DFT results

Crystal  Symmetry  Functional  Calculated bandgap [eV]
Ca2HgTeO6  P-1  PBEsol  1.6